First-principles data

| formula | case | functional | remark | log10 of the Ru(0001)/Al₂O₃ uptake rate ratio at 150 °C |
|---|---|---|---|---|
| bare Ru(0001) versus amorphous Al2O3 with 7.2 OH per nm² | initial uptake of isopropoxodimethylaluminium after the inhibitor aniline (100 Pa; a layer with a one-molecule gap in each cell wherever it stays), precursor at 10 Pa | transition-state theory on optB88-vdW//r2SCAN+rVV10 (no better than guessing on published processes) | r2SCAN+rVV10 missed its lab check on sticking probabilities; first steps on ideal surfaces, not a film's selectivity; one patch of a glass that a learned potential made; the slab has a lower form; this approach missed its lab check on selectivity; uptake on Ru(0001) may be too high | 0.0 |